compound, space group, system, theory, remark, highest-frequency Γ mode without LO–TO splitting [cm⁻¹]
antiperovskite Ca3SnO, Pm-3m, -1.5% uniaxial strain along [111], rev-vdW-DF2, without LO-TO splitting, 337